Simulation summary

When the (100) surface of BiRhS [P213] (ending in BiS over Rh) is calculated with r2SCAN meta-GGA, the outer atoms move out from slab middle (S) is -0.17 Å and the outer atoms move out from slab middle (Bi) is 0.04 Å.
We ran r2SCAN meta-GGA on the (100) surface of orthorhombic MgZn2S3 [Cmc21, no. 36] (outermost layer ZnS, subsurface MgS) and found that its outer atoms move out from slab middle (Zn) is -0.43 Å and its outer atoms move out from slab middle (S) is 0.08 Å.
When the (110) surface of monoclinic Hg2P3Cl [C2/c, no. 15] (outermost layer P, subsurface Hg) is calculated with r2SCAN meta-GGA, the outer atoms move out from slab middle (P) is 0.04 Å.
We ran r2SCAN meta-GGA on the (11-20) surface of rhombohedral AuRuF6 [R-3, no. 148] (outermost layer F, subsurface F, F and AuRu) and found that its outer atoms move out from slab middle (F) is -0.73 Å.
We ran r2SCAN meta-GGA on the (001) surface of Gd5Ru2 [C2/c] (ending in GdRu over Gd) and found that its outer atoms move out from slab middle (Gd) is -0.07 Å and its outer atoms move out from slab middle (Ru) is -0.34 Å.
When the (101) surface of YIrGa [Pnma] (ending in YIr over Y) is calculated with r2SCAN meta-GGA, the outer atoms move out from slab middle (Y) is -0.10 Å and the outer atoms move out from slab middle (Ir) is -0.34 Å.
We ran r2SCAN meta-GGA on the (111) surface of monoclinic Ba2Nb6O15(TeO3)2 [C2/m, no. 12] (outermost layer O, subsurface O, Te, O, Ba and O) and found that its outer atoms move out from slab middle (O) is -0.21 Å.
We ran r2SCAN meta-GGA on the (001) surface of tetragonal Cr2As [P4/nmm, no. 129] (outermost layer Cr, subsurface As) and found that its outer atoms move out from slab middle (Cr) is -0.13 Å.
We ran r2SCAN meta-GGA on the (001) surface of tetragonal SrAu2Ge2 [I4/mmm, no. 139] (outermost layer a half layer of Sr, subsurface Ge) and found that its outer atoms move out from slab middle (Sr) is -0.42 Å.
We ran r2SCAN meta-GGA on the (10-10) surface of hexagonal Sc7P3 [P63mc, no. 186] (outermost layer Sc, subsurface 2 Sc) and found that its outer atoms move out from slab middle (Sc) is -0.23 Å.
When the (20-1) surface of monoclinic La2AuSn2 [C2/m, no. 12] (outermost layer La, subsurface LaSn) is calculated with r2SCAN meta-GGA, the outer atoms move out from slab middle (La) is -0.29 Å.
We ran r2SCAN meta-GGA on the (111) surface of V6CoGa [Pm-3] (ending in half a plane of Ga over 3 V) and found that its outer atoms move out from slab middle (Ga) is 0.02 Å.
We ran r2SCAN meta-GGA on the (001) surface of monoclinic La4Al2O9 [P21/c, no. 14] (outermost layer 2 O, subsurface La, La, O, a half layer of O and Al) and found that its outer atoms move out from slab middle (O) is -0.58 Å.
When the (120) surface of orthorhombic LaAgAs2 [Pbcm, no. 57] (outermost layer As, subsurface As and La) is calculated with r2SCAN meta-GGA, the outer atoms move out from slab middle (As) is 0.06 Å.
When the (10-14) surface of O3-type sodium titanium disulfide (outermost layer S, subsurface NaTi) is calculated with r2SCAN meta-GGA, the outer atoms move out from slab middle (S) is 0.09 Å.
When the (001) surface of orthorhombic RbHg2 [Imma, no. 74] (outermost layer Rb, subsurface 2 Hg) is calculated with r2SCAN meta-GGA, the outer atoms move out from slab middle (Rb) is 0.01 Å.